Q: What does DFT-LDA give for TiCu5 (Cmmm) (remark: doubtful: it includes the strain energy of another functional's geometry)?
A: The formation energy from the elements is 0.02 eV per atom.

Q: What does PET-OMAD-S (machine-learned potential) give for Ca2Al4Se3S5 (P1)?
A: The formation energy from the elements is -1.33 eV per atom.

Q: What does rVV10 give for In5AlSb5As (P3m1)?
A: The formation energy from the elements is -0.10 eV per atom.

Task: estimate the SevenNet-0+D3(BJ) (machine-learned potential) result for Sb2S2Se (R-3m).
Answer: formation energy from the elements -0.33 eV per atom

Q: What does PBEsol+D3 give for SrMgNI (P63mc) (remark: doubtful: it includes the strain energy of another functional's geometry)?
A: The formation energy from the elements is -1.28 eV per atom.

Q: What does HSE06 hybrid DFT give for Ba2CoZnN (P4/mmm)?
A: The formation energy from the elements is -0.10 eV per atom.

Q: What does DFT (PBEsol) give for HfZrTi8Mn2 (P-1)?
A: The formation energy from the elements is -0.09 eV per atom.

Q: What does DFT (PBEsol) give for Sc6P3TeSe2 (C2/m)?
A: The formation energy from the elements is -1.61 eV per atom.

Q: What does r2SCAN meta-GGA give for K2LiAgThO4 (Cm)?
A: The formation energy from the elements is -2.17 eV per atom.

Task: estimate the DFT (PBEsol) result for Ag5H4F (C2/m).
Answer: formation energy from the elements -0.02 eV per atom

Q: What does DFT (PBEsol) give for PbMgZn2Se2Te2 (Cm)?
A: The formation energy from the elements is -0.56 eV per atom.

Task: estimate the DFT (PBEsol) result for Ga5N4P (R3m).
Answer: formation energy from the elements -0.38 eV per atom

Task: estimate the DFT-LDA result for La2Co4Sb3As (Amm2) (remark: doubtful: it includes the strain energy of another functional's geometry).
Answer: formation energy from the elements -0.59 eV per atom

Task: estimate the LAK result for TaZr2TiN2 (Amm2) (remark: doubtful: it includes the strain energy of another functional's geometry).
Answer: formation energy from the elements -1.19 eV per atom

Task: estimate the HSE06 hybrid DFT result for Cu4Zr2Se5S (Cm).
Answer: formation energy from the elements -0.94 eV per atom

Task: estimate the HSE06 hybrid DFT result for GaB4N4P (R3m).
Answer: formation energy from the elements -0.47 eV per atom

Task: estimate the AM05 result for TiV2N (P4/nmm) (remark: doubtful: it includes the strain energy of another functional's geometry).
Answer: formation energy from the elements -1.05 eV per atom

Q: What does r²SCAN+D3(BJ) give for As5P3 (P3m1)?
A: The formation energy from the elements is 0.06 eV per atom.

Q: What does MACE-MPA-0 (machine-learned potential) give for Li5Se (P-62m)?
A: The formation energy from the elements is -0.47 eV per atom.

Q: What does PET-OMat-S (machine-learned potential) give for CsVN2 (Fd-3m)?
A: The formation energy from the elements is -0.80 eV per atom.

Task: estimate the r²SCAN+SOC result for AlZr2Sn (I4/mmm).
Answer: formation energy from the elements -0.49 eV per atom

Q: What does r²SCAN-L give for RbLi2F3 (Immm) (remark: doubtful: it includes the strain energy of another functional's geometry)?
A: The formation energy from the elements is -2.95 eV per atom.

Q: What does MACE-MPA-0 (machine-learned potential) give for HfZrSn2Se8 (I-4m2)?
A: The formation energy from the elements is -0.62 eV per atom.

Q: What does DFT-LDA give for NiAuIn (Imma) (remark: doubtful: it includes the strain energy of another functional's geometry)?
A: The formation energy from the elements is -0.01 eV per atom.